| crystal | space group | theory | result |
|---|---|---|---|
| BaV(PO4)2 | C2/m | r2SCAN+U | rms displacement at 298 K (Ba, a) 0.107 Å; rms displacement at 298 K (Ba, b) 0.113 Å; rms displacement at 298 K (Ba, c) 0.081 Å; rms displacement at 298 K (V, a) 0.069 Å; rms displacement at 298 K (V, b) 0.063 Å; rms displacement at 298 K (V, c) 0.074 Å |
| GaAlS3 | Cmc21 | r2SCAN+rVV10 | rms displacement at 298 K (S, a) 0.084 Å; rms displacement at 298 K (S, b) 0.098 Å; rms displacement at 298 K (S, c) 0.085 Å |
| BaAg2TiO4 | I222 | DFT-r2SCAN | rms displacement at 298 K (Ti, a) 0.092 Å; rms displacement at 298 K (Ti, b) 0.100 Å; rms displacement at 298 K (Ti, c) 0.086 Å; rms displacement at 298 K (O, a) 0.115 Å; rms displacement at 298 K (O, b) 0.126 Å; rms displacement at 298 K (O, c) 0.130 Å |
| ZnInAsSe | R3m | r2SCAN+rVV10 | rms displacement at 298 K (Zn, c) 0.118 Å; rms displacement at 298 K (Zn, perpendicular to c) 0.126 Å; rms displacement at 298 K (In, c) 0.120 Å; rms displacement at 298 K (In, perpendicular to c) 0.117 Å; rms displacement at 298 K (As, c) 0.108 Å; rms displacement at 298 K (As, perpendicular to c) 0.112 Å |
| MnGa2Te3S | P1 | r2SCAN+rVV10 | rms displacement at 298 K (Te, a) 0.112 Å; rms displacement at 298 K (Te, b) 0.114 Å; rms displacement at 298 K (Te, c) 0.116 Å; rms displacement at 298 K (S, a) 0.119 Å; rms displacement at 298 K (S, b) 0.115 Å; rms displacement at 298 K (S, c) 0.108 Å |
| Ag2CdSiTeSe3 | Cm | r2SCAN+rVV10 | rms displacement at 298 K (Ag, a) 0.212 Å; rms displacement at 298 K (Ag, b) 0.256 Å; rms displacement at 298 K (Ag, c) 0.215 Å; rms displacement at 298 K (Cd, a) 0.153 Å; rms displacement at 298 K (Cd, b) 0.160 Å; rms displacement at 298 K (Cd, c) 0.174 Å |
| Ti3NbC4 | Cmmm | DFT-r2SCAN | rms displacement at 298 K (Ti, a) 0.052 Å; rms displacement at 298 K (Ti, b) 0.052 Å; rms displacement at 298 K (Ti, c) 0.053 Å; rms displacement at 298 K (Nb, a) 0.050 Å; rms displacement at 298 K (Nb, b) 0.050 Å; rms displacement at 298 K (Nb, c) 0.048 Å |
| LiYMo3O8 | P3m1 | r2SCAN+U | rms displacement at 298 K (O, c) 0.083 Å; rms displacement at 298 K (O, perpendicular to c) 0.081 Å |
| Ca2BeGe2O7 | P-421m | DFT-r2SCAN | rms displacement at 298 K (O, perpendicular to c) 0.124 Å |
| Ba10TiRu4O20 | Fmm2 | DFT-r2SCAN | rms displacement at 298 K (Ba, a) 0.080 Å; rms displacement at 298 K (Ba, b) 0.073 Å; rms displacement at 298 K (Ba, c) 0.080 Å; rms displacement at 298 K (Ti, a) 0.070 Å; rms displacement at 298 K (Ti, b) 0.072 Å; rms displacement at 298 K (Ti, c) 0.067 Å |
| BaFeRhO6 | P312 | r2SCAN+U | rms displacement at 298 K (O, c) 0.106 Å; rms displacement at 298 K (O, perpendicular to c) 0.097 Å |
| Cu2CdSiSeS3 | Cm | DFT-r2SCAN | rms displacement at 298 K (Cu, a) 0.125 Å; rms displacement at 298 K (Cu, b) 0.130 Å; rms displacement at 298 K (Cu, c) 0.127 Å; rms displacement at 298 K (Cd, a) 0.115 Å; rms displacement at 298 K (Cd, b) 0.117 Å; rms displacement at 298 K (Cd, c) 0.129 Å |
| NiTaO4 | I41md | r2SCAN+U | rms displacement at 298 K (Ni, c) 0.052 Å; rms displacement at 298 K (Ni, perpendicular to c) 0.062 Å; rms displacement at 298 K (Ta, c) 0.058 Å; rms displacement at 298 K (Ta, perpendicular to c) 0.068 Å; rms displacement at 298 K (O, c) 0.067 Å; rms displacement at 298 K (O, perpendicular to c) 0.079 Å |
| MnIn2SeS3 | P1 | r2SCAN+rVV10 | rms displacement at 298 K (Se, a) 0.114 Å; rms displacement at 298 K (Se, b) 0.121 Å; rms displacement at 298 K (Se, c) 0.122 Å; rms displacement at 298 K (S, a) 0.121 Å; rms displacement at 298 K (S, b) 0.119 Å; rms displacement at 298 K (S, c) 0.116 Å |
| ordered Sr0.5Ca0.5N2 | C2 | DFT-r2SCAN | rms displacement at 298 K (N, a) 0.100 Å; rms displacement at 298 K (N, b) 0.093 Å; rms displacement at 298 K (N, c) 0.095 Å |
| ordered Mg0.5Hg0.5S | Pna21 | DFT-r2SCAN | rms displacement at 298 K (Mg, a) 0.121 Å; rms displacement at 298 K (Mg, b) 0.122 Å; rms displacement at 298 K (Mg, c) 0.125 Å; rms displacement at 298 K (Hg, a) 0.163 Å; rms displacement at 298 K (Hg, b) 0.163 Å; rms displacement at 298 K (Hg, c) 0.164 Å |